Task: estimate the RPBE result for an ordered alloy with Be on 1 of 8 In sites in InP (F-43m) (F-43m In<sub>7</sub>BeP<sub>8</sub> cell, zero net charge, [111] tensile loading, transverse and shear stresses relaxed).
Answer: true stress σ at a tensile strain of 20% 7.35 GPa

Task: estimate the optB88-vdW on rev-vdW-DF2 geometries result for an ordered monolayer of the alcohol C8H18O (R-OH → RO* + H*, R = octyl, H* on a surface anion) on unpassivated (110) face of rutile-structured GeO<sub>2</sub> (4.2 molecules per square nanometre, with 3 in the computational cell) (remark: not checked against measurements; sensitive to the slab's thickness; protons moved, so the layer isn't quite the equation's product).
Answer: grafting energy per molecule from the vapour onto the ungrafted surface (favourable when negative) -2.21 eV

Q: What does r²SCAN+rVV10 give for the band of the rock of GeH3 bonded to Ge (4 modes per cell) at the reacting site after the step Ge2H6(g) → GeH3* + GeH3* (at neighbouring atoms of two dimers in one row (bare Ge and bare Ge)) on Si (001) (2×1 phase, H-capped elsewhere) (computational cell 2.4 nm² in area) (remark: not checked against measurements; the product may have lower forms)?
A: The surface-normal component of the infrared intensity per cell is 1.9 km/mol.

Task: estimate the DFT (r2SCAN) result for Tc on In's site in bixbyite In2O3 (Ia-3) (on the In site with 6 O neighbours at a mean 2.18 Å, net spin 2 μB at charge +2 and 3 μB at charge +1, in a metastable form at charge +2) (remark: such barriers missed their lab check, and real ones can be far lower).
Answer: electron capture barrier E<sub>b</sub> (classical, CCD, initial charge state q = +2) 0.06 eV and non-radiative electron-capture barrier by Marcus theory, starting from charge state +2 0.09 eV

Task: estimate the RPBE on r²SCAN geometries result for Al on the Si site in TiSi (Pnma) (rich limits from the elemental reference phases or the onset of spontaneous vacancy formation, neglecting secondary compound phases) (remark: not checked against measurements).
Answer: solution energy of Al under Ti-rich conditions, relative to bulk Al -0.65 eV and solution energy of Al under Si-rich conditions, relative to bulk Al 0.83 eV

Task: estimate the binary-encounter-Bethe (BEB) theory on G0W0 levels//ωB97X-D3(BJ) result for gaseous CHF2Br (name: bromodifluoromethane) (remark: not checked against measurements).
Answer: E(σ<sub>max</sub>) for electron-impact ionization 86 eV

Q: What does PBEsol ΔSCF on r²SCAN geometries give for a Hf atom (bonded to 6 O at 2.08 to 2.38 Å; 3.9 Å from the defect's centre; 2.8 Å into the monoclinic HfO2(010) from the electrode's outer plane) at H on O's site (1.8 Å into the monoclinic HfO2(010) from the electrode's outer plane) in a stack of m-HfO<sub>2</sub>(010) clad between Mo(110) electrode layers (remark: atoms' shifts narrowly missed their lab check; one small model of the interface; atoms move off their sites; without the defect, a final state screened by an electron from the metal, up to 1 eV under the poorly screened one; a final state screened by an electron from the metal, up to 1 eV under the poorly screened one; the frozen core made Hf's shifts 21% too large in test molecules)?
A: The Hf 4f core-level shift relative to the same atom in the defect-free structure is -0.36 eV, the Hf 4f chemical shift due to initial-state effects, relative to the same atom in the defect-free system is -0.15 eV and the contribution of final-state screening to the hafnium 4f XPS shift compared with the same atom without the defect is -0.21 eV.

Task: estimate the DFT-PBEsol result for the band of the O-H stretch of hydrogen-bonded OH bonded to Si (the higher in wavenumber of 2 such; one mode per cell) at the reacting site before the step O-Mo(NMe2)3* → O-MoH(NMe2)2* + MeN=CH2 (earlier: Mo(NMe2)4 binds at O-H and loses NMe2 as HNMe2) on α-cristobalite SiO<sub>2</sub>(101) surface with 4.9 single silanol groups per nm² (computational cell 1.6 nm² in area) (remark: not checked against measurements; rough, from few k-points).
Answer: IR intensity per cell summed over both in-plane directions 990 km/mol

Q: What does DFT (r2SCAN) give for vacancy-mediated Be diffusion in Ti<sub>2</sub>AlN (P6<sub>3</sub>/mmc) (Al-site substitutional–vacancy pair, vacancy also on the Al site)?
A: The μ(Be) at the transition state is 0 Bohr magnetons, the relaxation volume ΔV<sub>rel</sub> at the transition state is -0.9 Å^3, the closest Be-Ti contact in the saddle-point configuration is 2.76 Å and the closest Be-Al contact in the saddle-point configuration is 2.84 Å.

Q: What does CCSD(T)//ωB97X-D3(BJ) give for the gas-phase dissociative ionization e⁻ + SnMe2(OMe)2 → SnMe(OMe)2⁺ + CH3 + 2 e⁻ (remark: not checked against measurements)?
A: The minimum energy thermochemically required for the reaction at 0 K is 9.91 eV.

Task: estimate the ωB97X-D3(BJ) result for gaseous ScPhCl2⁺ (doublet, rearranged, cation of: dichloro(phenyl)scandium).
Answer: net Hirshfeld charge on the Sc atom 0.62 e, Hirshfeld charge on each Cl atom -0.17 e, Hirshfeld spin on Sc 0.02 and Hirshfeld spin population per Cl atom 0.00

Task: estimate the HSE06 on r²SCAN geometries result for an In atom (with a share of the trapped electrons; neighbours O at 2.19, 2.20, 2.26, 2.28 and 2.44 Å; nearest metal Ga at 3.07 Å; 1.91 Å from the defect) at an O vacancy (charge 0; the missing O was bonded to 2 In and 2 Ga; nearest metals Ga at 1.7 Å, In at 1.9 Å, Ga at 2.6 Å, In at 2.7 Å and Ga at 3.6 Å) in amorphous indium gallium zinc oxide with an atomic ratio of In:Ga:Zn = 2:3:1 (remark: such values missed their lab check, which had only other elements; a learned potential made the glass).
Answer: C_Q (e²qQ/h) of ¹¹⁵In 156 MHz and η<sub>Q</sub> 0.37

Q: What does hybrid DFT (HSE06) give for Be on Zr's site in monoclinic ZrO2 (P21/c) (charge -1, spin 1/2, about C1 symmetry, nucleus: O with 3 Zr at 2.12 to 2.27 Å and 1 O at 2.19 Å, with the most spin) (remark: this charge is never the stable one)?
A: The smallest-magnitude principal value of the ¹⁷O hyperfine tensor is 64.1 MHz, the ¹⁷O A-tensor eigenvalue of intermediate magnitude is 64.5 MHz, the largest-magnitude principal value of the ¹⁷O hyperfine tensor is -244 MHz and the core spin-polarisation contribution to A<sub>iso</sub>(¹⁷O) is 88.6 MHz.

Task: estimate the HISS result for oxygen interstitial (O_i) in a-In-Ga-Zn-O with In:Ga:Zn = 1:1:2 (remark: a learned potential made the glass; not checked against measurements; it may sooner change its charge at some sites; a lower hop is often missed).
Answer: standard deviation over sites of the lowest single-hop barrier (charge -2, the spare oxide ion moves on) 0.39 eV

Task: estimate the DD-PBE0 on HSE06 geometries result for the O-O pair (O<sub>i</sub>–O<sub>i</sub>) in ferroelectric orthorhombic HfO<sub>2</sub> (charge +1, spin 1/2, about C1 symmetry, nucleus: O with 1 O at 1.43 Å and 3 Hf at 2.08 to 2.73 Å, part of the defect, 3.19 Å from the atom with the most spin) (remark: this charge is never the stable one; the electron may be partly the host's own).
Answer: ¹⁷O isotropic hyperfine coupling constant -4.05 MHz, anisotropic ¹⁷O hyperfine coupling constant b (A∥ = a + 2b) -6.25 MHz, ¹⁷O NQCC -17.2 MHz and spin density integrated over the atom's Voronoi cell 0.032 electrons

Q: What does LAK on r²SCAN geometries give for a Ga atom (bonded to 4 O; 3.98 Å from the defect) at an O vacancy (charge 0; the missing O was bonded to 1 In and 2 Ga; nearest metals Ga at 1.8 Å, In at 1.8 Å, Ga at 2.6 Å, Ga at 3.3 Å and Ga at 3.3 Å) in amorphous indium gallium zinc oxide with an atomic ratio of In:Ga:Zn = 1:4:1 (remark: such values missed their lab check; a learned potential made the glass)?
A: The ⁷¹Ga quadrupolar coupling constant C_Q is 19.0 MHz.

Task: estimate the HSE06 on r²SCAN geometries result for an H atom (neighbours Zn at 1.68 Å (which has 4 O), Ga at 1.73 Å (5 O); nearest O at 2.53 and 2.54 Å) at interstitial H (charge -1; as H on metal; nearest metals Zn at 1.7 Å, Ga at 1.7 Å, Zn at 2.8 Å, Ga at 3.1 Å and Ga at 3.1 Å) in a-Ga-Zn-O (cation ratio Ga:Zn = 5:1) (remark: such values missed their lab check, which had only other elements; a learned potential made the glass; usually not the lowest form at this charge; the sign means little, as η is near 1).
Answer: C_Q(²H) 0.047 MHz and η<sub>Q</sub> 0.91

Q: What does DFT (r2SCAN) give for Ag at an Ni site in a-Ni<sub>60</sub>Nb<sub>40</sub> (unweighted average over sites) (remark: not checked against measurements; a learned potential made the glass; only 1 site gave a value; sites were chosen for an easy hop of the host's atom)?
A: The E<sub>b</sub>(solute–V_Ni), neighbouring pair, positive for attraction is 0.26 eV and the E<sub>m</sub> into a neighbouring V_Ni is 0.09 eV.

Task: estimate the DD-PBE0 on HSE06 geometries result for Re on Sn's site in rutile SnO2 (P42/mnm) (charge +2, spin 1/2, about D2h symmetry, nucleus: O with 3 Sn at 2.05 to 2.10 Å, 3.78 Å from the atom with the most spin, mean of 4 alike).
Answer: ¹⁷O isotropic hyperfine coupling constant -8.24 MHz, anisotropic ¹⁷O hyperfine coupling constant b (A∥ = a + 2b) -1.86 MHz, ¹⁷O NQCC 6.85 MHz and spin density integrated over the atom's Voronoi cell 0.011 electrons

Q: What does binary-encounter-Bethe (BEB) theory on G0W0 levels//ωB97X-D3(BJ) give for gaseous FeH(CO)2 (name: dicarbonylhydridoiron) (remark: not checked against measurements; a ground state's spin is unsure)?
A: The electron-impact total ionization cross section (TICS) at 50 eV is 9.17 Å², the electron-impact total ionization cross section (TICS) at 70 eV is 10.2 Å², the electron-impact total ionization cross section (TICS) at 100 eV is 10.5 Å², the electron-impact total ionization cross section (TICS) at 200 eV is 9.18 Å², the electron-impact total ionization cross section (TICS) at 500 eV is 5.94 Å² and the electron-impact total ionization cross section (TICS) at 1000 eV is 3.76 Å².

Q: What does DFT-PBEsol give for the band of the rock of NH2 bonded to Si (mixed with the Si-N stretch of NH2 bonded to Si; one mode per cell) at the reacting site after the step N-MoCl4* + NH3 → N-MoCl3(NH2)* + HCl (earlier: MoCl5 binds at N-H and loses Cl as HCl; one surface proton had also moved) on (0001) face of beta-Si<sub>3</sub>N<sub>4</sub> carrying 6.0 NH<sub>2</sub> sites and 6.0 NH sites per nm² (computational cell 1.5 nm² in area) (remark: not checked against measurements; the product may have lower forms)?
A: The surface-normal component of the infrared intensity per cell is 10 km/mol.

Q: What does DFT (r2SCAN) give for a (V_N + 2H) defect near the interface of Si<sub>3</sub>N<sub>4</sub> on the polar surfaces of GaN (1.4 Å inside the a-Si<sub>3</sub>N<sub>4</sub> layer, measured from interface 2 with the N-face (000-1) of GaN) (remark: one site in one model; the passivant doesn't stay bonded at the defect; the same calculation in HSE06 missed its lab check)?
A: The (+3/+1) charge transition level above the VBM of GaN is 1.06 eV.

Task: estimate the optB88-vdW//rev-vdW-DF2 result for the CCCHCHO + O → CCCHCO + OH reaction with all species adsorbed on Ir(100) (remark: not checked against measurements).
Answer: ΔE<sub>rxn</sub> (species adsorbed separately) -0.26 eV

Q: What does PBEsol on HSE06 geometries give for the F-Fe pair (F<sub>O</sub>–Fe<sub>Ga</sub>) in beta-Ga<sub>2</sub>O<sub>3</sub> (C2/m) (charge +1, spin 5/2, on the O site with 3 Ga at a mean 1.91 Å and the Ga site with 6 O at a mean 2.00 Å, about C1 symmetry, nucleus: F with 2 Ga at 1.92 to 2.20 Å and 1 Fe at 2.19 Å, part of the defect, 2.19 Å from the atom with the most spin) (remark: in a test radical the isotropic part was over 25% off the all-electron value)?
A: The isotropic part of the fluorine-19 hyperfine coupling is 54.6 MHz and the anisotropic ¹⁹F hyperfine constant b (A∥ = a + 2b) is 15.6 MHz.